DFT (r2SCAN) run on Cu2Li2KAs2 in R-3m finished: Cu 3d contribution to N(EF) in states per eV per Cu atom = 0.14, As 4s contribution to N(EF) in states per eV per As atom = 0.014, As 4p contribution to N(EF) in states per eV per As atom = 0.34
DFT (r2SCAN) run on In3LaSr2 in Cmmm finished: Sr 4d contribution to N(EF) in states per eV per Sr atom = 0.31, La 5d contribution to N(EF) in states per eV per La atom = 0.62, La 4f contribution to N(EF) in states per eV per La atom = 0.089, In 5s contribution to N(EF) in states per eV per In atom = 0.037, In 5p contribution to N(EF) in states per eV per In atom = 0.44